First-principles data

Calculations on the band of the rock of CH3 bonded to In (the higher in wavenumber of 2 such; 2 modes per cell) at the reacting site after the step Hf-O-H* + InMe3 → Hf-O-InMe2* + CH4 (earlier: HfCl4 binds at O-H and loses Cl as HCl, then H2O replaces the grafted group's Cl with OH, releasing HCl (three times)) on α-cristobalite SiO2(101) with 4.9 single silanols per nm² (1.6 nm² cell) with r²SCAN+rVV10 (remark: such values missed their lab check in r2SCAN+rVV10; the product may have lower forms) yield an ω<sub>harm</sub> (intensity-weighted mean) of 736 cm-1 and a harmonic frequency with H replaced by D of 568 cm-1. With DFT (PBEsol), we obtain for the band of the O-H stretch of hydrogen-bonded OH bonded to Ga (one mode per cell) at the reacting site after the step O-H* + O-AlMe2* → (O)2AlMe* + CH4 (earlier: AlMe3 monomer binds at O-H and loses Me as CH4) on amorphous InGaZnO4 with 6.9 OH per nm² (1.2 nm² cell) (remark: such values missed their lab check in r2SCAN+rVV10; one small patch, and a learned potential made the glass; another conformer than in r2SCAN+rVV10; the product may have lower forms) a ν̃_harm of 3437 cm-1. With DFT (PBEsol), we obtain for the band of the symmetric Ru-O stretch of O bonded to C and three Ru (mixed with the motion of the slab's own bonds; skeletal bend at Ru bonded to O and 9 Ru; one mode per cell) at the reacting site before the step OMe* → O* + CH3* (earlier: OMe is adsorbed alone) on bare Ru(0001) surface (1.0 nm² cell) (remark: such values missed their lab check in r2SCAN+rVV10) a ν̃_harm of 335 cm-1. With rev-vdW-DF2, we obtain for the band of the Hf-O stretch of OH bonded to two Hf (the lower in wavenumber of 2 such; one mode per cell) at the reacting site after the step O-HfCl3* + H2O → O-HfCl2(OH)* + HCl (earlier: HfCl4 binds at O-H and loses Cl as HCl) on hydroxylated monoclinic HfO2(-111), with 2.3 terminal OH and 2.3 bridging OH per nm² (1.3 nm² cell) (remark: such values missed their lab check in r2SCAN+rVV10; the product may have lower forms; less sure, as it couples to atoms that were held) a ν̃_harm of 420 cm-1.